Formula; Case; Theory; Remark; Result
α-cristobalite SiO2(101) with a surface NH2 density of 4.9 nm⁻²; reaction N-H* + SiMe3(NMe2) → N-SiMe3* + HNMe2 (SiMe3(NMe2) = (dimethylamino)trimethylsilane), 1.63 nm² surface unit cell; optB88-vdW//r2SCAN+rVV10; "not checked against measurements; the slab has a lower form; the surface is metastable, as it has a lower form"; "reaction energy before product desorption, relative to the separated reactants -1.00 eV; reaction energy from the separated reactants to the separated products -0.50 eV; gaseous product desorption energy 0.50 eV"
surface reaction CH2CH_ads → CH2_ads + CH_ads over Mo(111); -; rev-vdW-DF2; not checked against measurements; reaction energy relative to isolated adsorbed species, without coadsorbate interactions -0.22 eV
amorphous Si36N22C28H54 (SiCN:H, [H] = 39 at.%); reaction Si-C + H2 → Si-H + H-C of one molecule with one Si-C bond, avg. over 3 typical bond sites; rev-vdW-DF2 on r2SCAN+rVV10 geometries; "the same calculation in r2SCAN+rVV10 missed its lab check on reaction energies; the glass is a bond-switching model"; reaction energy relative to the gas-phase molecule and the pristine glass (negative = exothermic) 1.54 eV
the reaction CH3CH* → CH3* + CH* on Mo/N-terminated β-Mo2N(001); -; RPBE//rev-vdW-DF2; not checked against measurements; reaction energy relative to isolated adsorbed species, without coadsorbate interactions -0.54 eV
the reaction C2H2* → 2 CH* on Si-terminated hexagonal MoSi2(10-11); -; r2SCAN+rVV10//rev-vdW-DF2; not checked against measurements; reaction energy relative to isolated adsorbed species, without coadsorbate interactions 0.05 eV
the reaction Si2H6* → 2 SiH3* on Si-terminated IrSi(011) (axes b < a < c); -; optB88-vdW//rev-vdW-DF2; not checked against measurements; reaction energy relative to isolated adsorbed species, without coadsorbate interactions -2.22 eV
clean (0001) facet of Ru; "reaction RuO4 → RuO3* + O* at a full inhibitor layer of methanesulfonic acid (bound by MeSO3H → CH3SO3* + ½ H2; 5.7 per nm²), less one molecule per cell,, 1.57 nm² surface unit cell"; optB88-vdW//r2SCAN+rVV10; "not checked against measurements; its electronic state is in doubt; the inhibitors move aside, over an unknown barrier"; reaction energy before product desorption, relative to the separated reactants -2.97 eV
Al(N(CH3)2)3* + TiF4* → Al(N(CH3)2)3F* + TiF3* on the Al-terminated γ-TiAl(110) surface; -; rev-vdW-DF2; this method puts whole depositions too far uphill; reaction energy relative to isolated adsorbed species, without coadsorbate interactions 0.64 eV
clean (110) facet of W; "reaction Hf(OtBu)4 → C16H35HfO4* + H* (by C-H scission; Hf(OtBu)4 = tetrakis(tert-butoxo)hafnium), 1.48 nm² surface unit cell"; rev-vdW-DF2//r2SCAN+rVV10; not checked against measurements; reaction energy before product desorption, relative to the separated reactants -3.29 eV
the reaction Ni(iPr-amd)* → Ni(CH3CH(CH3)NC(CH3)NC(CH3)CH3)* + H* on Al/Ni-terminated NiAl(110); iPr-amd: N,N'-diisopropylacetamidinate; rev-vdW-DF2; this method puts whole depositions too far uphill; reaction energy relative to isolated adsorbed species, without coadsorbate interactions 0.49 eV
HfO2 (amorphous); reaction Hf-O + NH3 → Hf-NH2 + H-O of one molecule with one Hf-O bond, breaking one 1.92 Å bond picked so that both TS and product lie low in energy, where the target Hf has 7 bonds to O and the outgoing O has 2 to Hf meeting at 113°; r2SCAN+rVV10; "this method missed its lab check on reaction energies; a learned potential made the glass; other bonds change too; the search is unsure in glasses with a metal; the attacked bond doesn't fully break"; reaction energy relative to the gas-phase molecule and the pristine glass (negative = exothermic) -0.46 eV
amorphous SiBCN with 8% H (modelled as Si28B24N54C8H10); reaction Si-N + NH3 → Si-NH2 + H-N of one molecule with one Si-N bond, at one 1.71 Å bond picked for a low transition state, with the attacked Si bonded to 2 N and 1 C, and the leaving N to 3 Si at angles of 112° and 114° to the bond; r2SCAN+rVV10; "this method missed its lab check on reaction energies; the glass is a bond-switching model; this glass's gap and easiest reactions may be those of defects; the attacked bond doesn't fully break"; reaction energy relative to the gas-phase molecule and the pristine glass (negative = exothermic) -0.97 eV